DFT results

Zn6CN2Te in Pmn21 was studied in DFT (PBEsol), where its computed lowest direct band-gap energy E$_{dir}$ equals 0.669 eV.
Within DFT (PBEsol), LiMg14Ga in Amm2 is found to have a formation energy of -0.03 eV/atom.
Within PET-MAD-S 1.6 (machine-learned potential), SrCuZnGe$_2$ in #119 ((001)-plane biaxial strain: -0.75%) is found to have a ΔE vs. the undeformed cell of 0.929 meV per atom and an average of the two in-plane principal stresses (tension taken as positive) of -1.026 GPa.
Within r2SCAN meta-GGA, calcite-type GaBO3 in R-3c is found to have a computed band-gap energy of 5.04 eV.
Within optB88-vdW, Ba2HgCuO4 in P4/mmm (+2.4% biaxial strain in the (100) plane) is found to have a density of states N(E) averaged over approximately E$_F$ ± 0.2 eV of 0.090 states/eV per atom.
theta-Ga2Cu in P4/mmm was studied in DFT (PBEsol), where its bulk modulus B$_0$ equals 83 GPa.
Within HSE06 hybrid DFT, a 2D sheet of platinum diselenide is found to have an E$_{vac}$ − E$_{VBM}$ of 6.19 eV.
MgZnSe$_2$ in #160 ((0001)-plane biaxial strain: -0.75%) was studied in DFT-LDA, where its average volume per atom equals 23.3 Å³ per atom.
Within DFT (PBE), Y3Ni6Si2 in Im-3m (+2.4% uniaxial strain along [111]) (remark: doubtful) is found to have a tension-positive uniaxial stress of 4.055 GPa.
WMoP3Sb in Cm, monoclinic was studied in DFT (PBEsol), where its average volume per atom equals 16.0 Å³ per atom.
Within revPBE, orthorhombic tin monosulfide in #62 (ε_[001] = -0.5%, uniaxial) is found to have a computed band-gap energy of 0.80 eV. Experimentally, unstrained SnS (orthorhombic, Pnma) has a band gap of 1.1 eV (approximate).
IrCo2 in C2/m was studied in DFT-LDA, where its magnetic moment equals 0.98 μB per atom.